DFT results

| Crystal | Symmetry | Theory | Result |
|---|---|---|---|
| AlOSCl5 | No. 11 | r²SCAN+D4 | lattice energy 64.5 kJ/mol |
| N2S4O4 | P1 | r²SCAN+D4 | lattice energy 149.1 kJ/mol |
| BF3 | No. 19 | r²SCAN+D4 | lattice energy 33.1 kJ/mol |
| B5H9 | No. 107 | r²SCAN+D4 | lattice energy 40.1 kJ/mol |
| HgNO3 | No. 14 | r²SCAN+rVV10 | lattice energy 211.4 kJ/mol |
| HgC2H6 | P21/c | r²SCAN+D4 | lattice energy 50.1 kJ/mol |
| SCl4 | No. 2 | r²SCAN+D4 | lattice energy 89.7 kJ/mol |
| SiAsH5 | Cmc21 | r²SCAN+D4 | lattice energy 32.8 kJ/mol |
| Hg7O6Cl2 | P-1 | r²SCAN+rVV10 | lattice energy 580.4 kJ/mol |
| Hg7O6F2 | C2 | r²SCAN+rVV10 | lattice energy 626.3 kJ/mol; lattice energy without the dispersion term 423.7 kJ/mol |
| SiH3I | No. 14 | r²SCAN+D3 | lattice energy 44.7 kJ/mol |
| HgHCl | No. 129 | rev-vdW-DF2 | lattice energy 58.8 kJ/mol |
| CO2 | Pa-3 | r²SCAN+D4 | lattice energy 29.8 kJ/mol |
| HgBr2 | No. 36 | r²SCAN+D4 | lattice energy 81.1 kJ/mol |
| GaI3 | No. 14 | r²SCAN+D4 | lattice energy 107.6 kJ/mol |
| BTeOF7 | No. 2 | r²SCAN+D4 | lattice energy 56.4 kJ/mol |
| AlN2Cl3 | P63mc | r²SCAN+D4 | lattice energy 52.2 kJ/mol |
| POBr3 | Pnma | r²SCAN+D4 | lattice energy 64.0 kJ/mol |
| OsC2O2I3 | Cm | r²SCAN+rVV10 | lattice energy 178.2 kJ/mol |
| SbBr3 | No. 62 | r²SCAN+rVV10 | lattice energy 85.7 kJ/mol |
| SiH4 | No. 217 | r²SCAN+D3 | lattice energy 18.4 kJ/mol |
| Hg2IBr | No. 107 | r²SCAN+D4 | lattice energy 133.9 kJ/mol |
| GeH3Br | No. 36 | r²SCAN+D4 | lattice energy 41.3 kJ/mol; lattice energy without the dispersion term 24.0 kJ/mol |
| Se2Br | No. 8 | r²SCAN+D4 | lattice energy 151.6 kJ/mol |
| C4O2S4 | P21/c | r²SCAN+D4 | lattice energy 96.4 kJ/mol |
| HgC4F6 | No. 2 | r²SCAN+D4 | lattice energy 80.9 kJ/mol |
| PtSe2Br6 | No. 2 | r²SCAN+rVV10 | lattice energy 243.5 kJ/mol |
| POCl2F | No. 14 | r²SCAN+D4 | lattice energy 49.1 kJ/mol |
| ReNF5 | No. 2 | r²SCAN+rVV10 | lattice energy 110.7 kJ/mol |
| C2SbH7 | No. 31 | r²SCAN+D4 | lattice energy 36.0 kJ/mol |
| AsH3 | No. 198 | r²SCAN+D4 | lattice energy 20.9 kJ/mol |
| AuPClF3 | No. 11 | r²SCAN+D4 | lattice energy 90.0 kJ/mol |